Formula; Symmetry; System; Functional; Remark; Result
CeYNi2Bi2; P-4m2; -; r2SCAN; -; "density of states within about 0.2 eV of the Fermi level 0.340 states/eV per atom; spin polarisation near the Fermi level 69.12 %; largest spin moment on one atom 0.881 μB"
MgCoFe2B; P4/mmm; -; MGGAC; -; "density of states within about 0.2 eV of the Fermi level 0.826 states/eV per atom; spin polarisation near the Fermi level -63.83 %; largest spin moment on one atom 2.674 μB"
Sc5Ni; C2/m; at 8 GPa; PBEsol; -; density of states within about 0.2 eV of the Fermi level 1.142 states/eV per atom
monoclinic Ga2As2Se3Te3; P2/m, No. 10; ε_[010] = -1%, uniaxial; PBEsol; -; density of states within about 0.2 eV of the Fermi level 0.328 states/eV per atom
SnSeHBr; R3m; -; r2SCAN+D3(BJ); -; "density of states within about 0.2 eV of the Fermi level 0.418 states/eV per atom; mean Fermi velocity 3.012 10⁵ m/s"
tetragonal Ni2PtCoGe2; P4mm, No. 99; -; SCAN+rVV10; doubtful: a missing or small moment may come from starting with too little spin, or none; density of states within about 0.2 eV of the Fermi level 0.710 states/eV per atom
rhombohedral Pd3SeS5; R3, No. 146; -; HSE06+D3(BJ); -; density of states within about 0.2 eV of the Fermi level 0.182 states/eV per atom
tetragonal Pb2NbTiAs2; P4mm, No. 99; -; HSE06; -; density of states within about 0.2 eV of the Fermi level 0.271 states/eV per atom
cubic CoIr7; Fm-3m, No. 225; -; HSE06; -; "density of states within about 0.2 eV of the Fermi level 0.561 states/eV per atom; spin polarisation near the Fermi level -7.51 %; shear modulus (Hill average) 222.5 GPa; Young's modulus (Hill average) 551.0 GPa; elastic constant C11 575.9 GPa; elastic constant C12 238.4 GPa"
Zn2SeTe; Pmmn; -; WC; -; density of states within about 0.2 eV of the Fermi level 0.343 states/eV per atom
HfTiGe; P4/nmm; +3% biaxial strain in the (110) plane; M06-SX; -; density of states within about 0.2 eV of the Fermi level 0.411 states/eV per atom
cubic GaNiPdHf; F-43m, No. 216; fixed TiPdNiGa cell; WC; -; "density of states within about 0.2 eV of the Fermi level 0.610 states/eV per atom; mean Fermi velocity 3.951 10⁵ m/s; largest spin moment on one atom 0.000 μB"
monoclinic TaZr2Te6; C2/m, No. 12; -; vdW-DF3-opt1; -; density of states within about 0.2 eV of the Fermi level 0.478 states/eV per atom
monoclinic Ga4N2PAs; Cm, No. 8; shear strain of +3.38% between the [010] and [100] directions; HSE06; -; density of states within about 0.2 eV of the Fermi level 0.054 states/eV per atom
hexagonal CuAuBa2As2; P-6m2, No. 187; at a pressure of 6 GPa; optPBE-vdW; -; density of states within about 0.2 eV of the Fermi level 0.071 states/eV per atom
orthorhombic Zn2Pt3Mg3; Immm, No. 71; (001)-plane biaxial strain: +1%; PBEsol; -; "density of states within about 0.2 eV of the Fermi level 0.260 states/eV per atom; energy relative to the unstrained cell 1.356 meV/atom; mean in-plane stress, positive in tension 1.431 GPa"
Pd6SiC2; P-6; on the lattice of Ti6SiC2; LDA; -; density of states within about 0.2 eV of the Fermi level 0.277 states/eV per atom
orthorhombic Al3Ti2W; Amm2, No. 38; ε_[001] = +2.4%, uniaxial; HSE12s; -; density of states within about 0.2 eV of the Fermi level 0.452 states/eV per atom
NbPtSTe3; P3m1; -; r2SCAN+SOC; -; density of states within about 0.2 eV of the Fermi level 0.685 states/eV per atom
WCuAl; Imma; -; r2SCAN; doubtful: two programs disagree under PBEsol; density of states within about 0.2 eV of the Fermi level 0.297 states/eV per atom
tetragonal SnHgSeTe; P4/mmm, No. 123; -; rVV10; -; "density of states within about 0.2 eV of the Fermi level 0.421 states/eV per atom; mean Fermi velocity 5.942 10⁵ m/s; energy relative to the Amm2 structure -94.04 meV/atom"
tetragonal ZnAg4Sc5; P4/mmm, No. 123; -4.5% [110] uniaxial strain, lateral dimensions fixed; r2SCAN; -; "density of states within about 0.2 eV of the Fermi level 0.714 states/eV per atom; uniaxial stress, positive in tension -7.175 GPa"
tetragonal SnRuSr2O6; P4/mmm, No. 123; -; r2SCAN; -; "density of states within about 0.2 eV of the Fermi level 0.192 states/eV per atom; spin polarisation near the Fermi level -91.85 %; largest spin moment on one atom 1.144 μB"
orthorhombic In2Se; Fmm2, No. 42; at a pressure of 6 GPa; PBEsol; -; "density of states within about 0.2 eV of the Fermi level 0.294 states/eV per atom; mean Fermi velocity 10.92 10⁵ m/s"